DFT results

Formula & Symmetry & Case & Method & Remark & Result \\
\hline
amorphous Si3N4 with 4.3 NH2/nm² and 4.3 NH/nm² vs amorphous SiO2 with 4.1 OH/nm² & - & initial uptake of MoCl5 after the inhibitor bis(dimethylamino)dimethylsilane (100 Pa; a layer with a one-molecule gap in each cell wherever it stays), precursor gas at 10 Pa & transition-state theory on rev-vdW-DF2//r2SCAN+rVV10 (no better than guessing on published processes) & this method missed its lab check on sticking probabilities; first steps on ideal surfaces, not a film's selectivity; one patch of a glass that a learned potential made; the slab has a lower form; this approach missed its lab check on selectivity & orders of magnitude by which the uptake rate on Si3N4 exceeds that on SiO2 at 250 °C 6.9 \\
4H-SiC (P63mc) with In on 2.08% of the C sites (1.0×10²¹ cm⁻³) & - & periodic array of neutral dopants, site beside 4 Si (hexagonal), at the undoped r2SCAN lattice, site symmetry 3m, no spin-orbit coupling & TASK on r2SCAN geometries & not checked against measurements; another form is close in energy, and other methods may prefer it & VBM shift upon doping, with host-core alignment -0.180 eV; spectral weight retained by the valence band edge 78 %; In character of the VBM 1.4 %; minority-minus-majority spin splitting of the valence band maximum (VBM) 0.021 eV; CBM energy of the doped crystal relative to the pristine CBM, after alignment at the host cores 0.009 eV; conduction-band-edge spectral weight after doping 92 % \\
3-layer WS2 with AbA CaC AbA stacking & - & stacking read from the bottom up, capitals denote anions, electrostatically doped in a symmetric double-gate geometry, carrier temperature 300 K, ions clamped & rev-vdW-DF2 & not checked against measurements & fraction of carriers in layer 1 from the bottom at a hole density of 3×10¹³ cm⁻² 0.26; fraction of carriers in layer 2 from the bottom at a hole density of 3×10¹³ cm⁻² 0.49; fraction of carriers in layer 3 from the bottom at a hole density of 3×10¹³ cm⁻² 0.26; fraction of carriers in layer 1 from the bottom at a hole density of 1×10¹³ cm⁻² 0.23; fraction of carriers in layer 2 from the bottom at a hole density of 1×10¹³ cm⁻² 0.53; fraction of carriers in layer 3 from the bottom at a hole density of 1×10¹³ cm⁻² 0.23 \\
beta-Si3N4 & P63/m & interstitial Fe, net spin 3 μB at charge +1 and 2 μB at charge 0 & HISS & this method missed its lab check & charge-state transition level (+/0) referenced to the VBM 5.52 eV; charge-state transition level (+/0) under the CBM 1.11 eV \\
AlH2Br(a) → AlHBr(a) + H(a) on the Mo(110) facet & - & - & harmonic transition-state theory on r2SCAN+rVV10//rev-vdW-DF2 & the same calculation in rev-vdW-DF2 missed its lab check on barriers & log10 of the forward rate constant in s⁻¹ at 200 °C 12.8; log10 of the forward rate constant in s⁻¹ at 300 °C 12.8; log10 of the forward rate constant in s⁻¹ at 400 °C 12.8; log10 of the reactive sticking coefficient at 300 °C 0.0 \\
Hf(OMe)4 adsorbed on hydroxylated monoclinic ZrO2(-111), with 4.5 bridging OH per nm² & - & coverage 0.75 per nm², intact & r2SCAN+rVV10 & a bond of the surface opens & E_def(surface) 1.39 eV; molecular deformation energy on adsorption 2.24 eV; interaction energy of adsorbate and substrate frozen in their adsorbed geometries -7.80 eV; nonlocal dispersion component of E_ads -0.81 eV \\
Ge(111)-H surface & - & reaction SiH2Cl2(g) + H* → SiH2Cl* + HCl(g) (exchange with a surface group; the two bonds swap partners) at a surface Ge atom, surface supercell of 1.25 nm² & ωB97M-V//r2SCAN+rVV10 & not checked against measurements & ΔE‡ (from the adsorbed state) 2.20 eV; energy of the transition state above the separated reactants 1.92 eV; reverse barrier from the adsorbed products 1.63 eV; overall reaction barrier, maximum energy rise from any state to a subsequent state, including product desorption 2.20 eV \\
a-InGaZnO4 model prepared by cooling at 270 K/ps & - & Zn atom (bonded to 4 O at 1.89 to 2.14 Å), melt-quench model no. 2, without defects & LAK on r2SCAN geometries & such values missed their lab check; a learned potential made the glass & ⁶⁷Zn quadrupolar coupling constant C_Q 26.3 MHz \\
Al3Sc & Pm-3m, No. 221 & lanthanum diffusing by the vacancy mechanism, substituting for Al, as a complex with a vacant Al site & r²SCAN & - & La magnetic moment at the saddle point 0.0 μB; transition-state relaxation volume 27.2 Å^3; minimum La-Sc distance at the transition state 2.87 Å; minimum La-Al distance at the transition state 2.90 Å \\
Si(100)-(2×1), with one H on each dimer atom & - & N atom (in C3H8N; bonded to 2 C, and to Si of the surface) of the adsorbed product of the step Si-H* + Hf(NEtMe)4 → Si-NEtMe* + HfH(NEtMe)3, coverage 0.85 per nm² & HSE06 ΔSCF on r2SCAN+rVV10 geometries & not checked against measurements; the product may have lower forms & E_B(N 1s) − E_B(N 1s of N bonded to 2 C and one Hf in gaseous TEMAH) -0.14 eV \\
L12 Mg3In & Pm-3m & - & r2SCAN + Boltzmann transport & this method missed its lab check & carrier mean free path of the electrons at 295 K, as the ρλ product over the electron-phonon resistivity 15.7 nm; current-weighted electron MFP at 295 K 16.5 nm \\
BaMo3Se3 & P6_3/m, No. 176 & structure optimized with r2SCAN & GGA-PBEsol & - & specific Sharvin conductance, (0001) plane 0.368 ×10¹⁵ S/m²; specific Sharvin conductance, (10-10) plane 0.114 ×10¹⁵ S/m²; specific Sharvin conductance, (11-20) plane 0.113 ×10¹⁵ S/m²; specific Sharvin conductance, (10-11) plane 0.343 ×10¹⁵ S/m² \\
SiC (polytype 4H, P63mc) with 7.6×10²⁰ cm⁻³ of Bi impurities at 1.56% occupancy of the Si sublattice & - & ordered neutral k-site dopants, 4 C neighbors, undoped-host lattice (r2SCAN), site sym. 3m, w/o SOC & TASK on r2SCAN geometries & not checked against measurements; another form is close in energy, and other methods may prefer it & calculated doping-induced band gap change between the host-like band edges -0.006 eV \\
tetragonal (P42/nmc) HfO2 with Sr on 3.12% of the cation sites and compensating vacancies on 1.56% of the O sites & - & clamped to the polar phase's (111) plane at +2% biaxial strain, in its own lowest orientation, one quasi-random Hf31SrO63 cell & r2SCAN+rVV10 & not checked against measurements; the tetragonal cell is distorted, and is tetragonal only on average & shortest lattice parameter of the pseudocubic cell 5.085 Å; b_pc (a_pc ≤ b_pc ≤ c_pc) 5.098 Å; max(a_pc, b_pc, c_pc) 5.220 Å \\
O-site N in amorphous In-Zn mixed oxide ([In]:[Zn] = 1:3) & - & O site with nearest neighbors before doping at 1.93, 1.96, 2.19 Å (Zn) and 2.17 Å (In), E_C − E_F = 0, energies referred to ½N2 and ½O2 & DD-PBE0 & a learned potential made the glass; not checked against measurements, and a related check on crystals missed; a single hole may be bound too weakly; one site in one model & formation energy in charge state 0 4.49 eV \\
a-HfO2 slab with 6.7 surface OH per nm² & - & tricarbonyl(trimethylenemethane)ruthenium adsorbed on a full inhibitor layer of butylphosphonic acid (bound by BuPO3H2 + OH* → PC4H10O3* + H2O; 3.3 per nm²), supercell area of 1.19 nm² & HSE06-D3(BJ)//r2SCAN+rVV10 & not checked against measurements; one patch of a glass that a learned potential made & adsorption energy for molecular (undissociated) adsorption, negative if favourable -0.61 eV \\
the first intermediate in the aqueous cleavage of the Si-Si bond of Si(SiH3)F2-SiH3 (a cluster model of silicon) by water (helped by ethylenediamine) & - & 3 further explicit waters, etchant at 1 mol/L, associative path; at this point: adduct & ωB97M-V/SMD//B3LYP-D4 & - & Si-Si Wiberg bond order (bond to the leaving group) 0.90; IAO charge on the central Si atom 1.16 e; intrinsic atomic orbital (IAO) charge of the departing silicon 0.28 e; Si–O Wiberg index for the newly created bond 0.72 \\
a-SiBCN containing 8 at.% H (Si28B24N54C8H10 cell) & - & reaction Si-N + NH3 → Si-NH2 + H-N of one molecule with one Si-N bond, one site selected as typical, initial bond length 1.67 Å, attacked Si linked to 3 N and 1 C, leaving-group N to 3 Si at 124° and 140° to the bond being broken & PBE0-D3(BJ) on r2SCAN+rVV10 geometries & the same calculation in r2SCAN+rVV10 missed its lab check on reaction energies; the glass is a bond-switching model; other bonds change too; this glass's gap and easiest reactions may be those of defects; the attacked bond doesn't fully break & overall reaction energy from the free gas molecule and guest-free glass to the product (negative if downhill) 2.38 eV \\
the reaction MoBr4* + SiI3* → MoBr3* + SiBrI3* on Si-terminated Mo3Si(110) & - & - & harmonic transition-state theory on rev-vdW-DF2 & this method missed its lab check on barriers & log10(k_f/s⁻¹) at 200 °C, per site at unit coverages 1.4; log10(k_f/s⁻¹) at 300 °C, per site at unit coverages 3.4; log10(k_f/s⁻¹) at 400 °C, per site at unit coverages 4.7; 300 °C reverse rate constant per site at unit coverages, log10(k/s⁻¹) 1.3 \\
Ga(C2H3N)(H2O)5³⁺ (aq) & - & octahedral, singlet, ligand bound by 1 N; ligand, in any protonation state: acetonitrile & B3LYP-D4/C-PCM with no outer waters & - & Ga-N(ligand) coordination bond length 1.999 Å; shortest Ga–O(aqua) bond length 1.999 Å; maximum Ga–O distance to coordinated water 2.009 Å \\
GaN & P6_3mc, No. 186 & hexagonal wurtzite, stretched by the same strain along both axes in (0001), thickness unconstrained & r²SCAN & - & normal stress σ along the in-plane [2-1-10] direction at the highest point of the stress-strain curve (σ > 0 in tension) 32.8 GPa; tension-positive in-plane direct stress at right angles to [2-1-10] at the highest stress reached 32.8 GPa; smallest gallium–nitrogen separation at maximum stress between atoms that were neighbours at zero strain 1.95 Å; largest separation of initially neighbouring gallium and nitrogen atoms at the highest stress reached 2.14 Å \\
gas-phase reaction YCl3(OH2) → YCl3 + H2O & - & - & ωB97M-V//PBE0-D3(BJ) & not checked against measurements & BDE at 298 K 115.6 kJ mol⁻¹; Gibbs free energy of reaction at 298 K and 1 bar 80 kJ mol⁻¹; Gibbs free energy of reaction at 500 K and 1 bar 55 kJ mol⁻¹; Gibbs free energy of reaction at 700 K and 1 bar 30 kJ mol⁻¹ \\
bare W(100) slab & - & one impact of a neutral 15 eV He atom, normally incident, aimed 1.45 Å from one top-layer W atom and 1.70 Å from another, substrate temperature 0 K, depths relative to the highest substrate atom, negative above it & r2SCAN molecular dynamics & one trajectory, not a mean & instantaneous slab kinetic energy (t = 0.5 fs) 0.00 eV; instantaneous slab kinetic energy (t = 2.9 fs) 0.00 eV; instantaneous slab kinetic energy (t = 5.4 fs) 0.00 eV; instantaneous slab kinetic energy (t = 7.9 fs) 0.00 eV; instantaneous slab kinetic energy (t = 10.5 fs) 0.01 eV; instantaneous slab kinetic energy (t = 13.5 fs) 0.06 eV \\
splitting of the Ge–Ge bond of the SiGe model cluster Ge(SiH3)2(OH)-GeH3 on reaction with the F⁻ anion under aqueous conditions & - & adduct-free direct pathway, 1 M etchant, 3 added explicit waters & ωB97M-V/SMD//B3LYP-D4 & this method missed its lab check; no saddle was found, so a constrained structure stands in for it & Gibbs free energy of the first transition state (Ge-F bond formation and Ge-Ge bond cleavage) relative to the separated reactants at 25 °C 118.5 kJ mol⁻¹ \\
solid Pd(acac)2 & - & molecular crystal, space group P21/c, 2 formula units per primitive cell & rev-vdW-DF2 & - & density ρ 1.912 g/cm^3; lattice repeat distance along the unique axis 5.432 Å; lowest zone-centre optical phonon wavenumber 45 cm^-1 \\
reaction Ru(chd)(CO)3* → Ru(cyclo[CH2CHCHCHCHCH])(CO)3* + H* on Ru(10-11) & - & chd: 1,3-cyclohexadiene & RPBE//rev-vdW-DF2 & - & barrier height from the adsorbed reactant to the transition state 0.41 eV; saddle-point energy with respect to the gaseous reactant -1.17 eV \\
an SnS-type monolayer of GeSe & - & at -2% strain along the zigzag axis with the other axis held, relaxed from a polar start & r²SCAN & not checked against measurements; the polarization's branch is taken from another method & 2D electric polarization in the plane of the sheet 533 pC/m; cation effective charge over the full polar displacement 4.6 e \\
Hf0.5Zr0.5O2:Ce (12.5 cat%) in the monoclinic P21/c phase & - & Hf14Zr14Ce4O64 SQS supercell, one configuration, matched to the polar phase's (111) plane at +2% biaxial strain, own lowest-energy orientation & GGA-PBEsol & not checked against measurements & shortest lattice parameter of the pseudocubic cell 5.009 Å; b_pc (a_pc ≤ b_pc ≤ c_pc) 5.147 Å; max(a_pc, b_pc, c_pc) 5.359 Å \\
gas-phase fragmentation of the AsOBr2⁻ anion to AsOBr⁻ and atomic bromine & - & - & ωB97M-V//ωB97X-D3(BJ) & not checked against measurements & dissociation energy at 0 K 3.13 eV \\
Pt(PF3) adsorbed on Si-terminated PtSi(011) (axes b < a < c) & - & - & rev-vdW-DF2 & - & total net Bader charge summed over the adsorbate atoms -0.58 e; adsorption-induced work function shift Δφ for a surface area of 1.58 nm² per adsorbate 0.06 eV; largest harmonic frequency of the adsorbed species 848 cm^-1 \\
gas-phase insertion NbH3Cp2 + SiH2 → NbH2(SiH3)Cp2 & - & - & ωB97X-D3(BJ) & - & change in entropy from reactants to products at 298 K and 1 bar -166.4 J/(mol K); ZPE contribution to the enthalpy of reaction 18.8 kJ mol⁻¹ \\
lone Mo atom adsorbed on Cu(100) with both in-plane lattice constants expanded by 1.5% & - & - & RPBE & not checked against measurements & hopping barrier along the easiest diffusion direction 0.474 eV; activation energy for adatom exchange with a surface atom 0.558 eV \\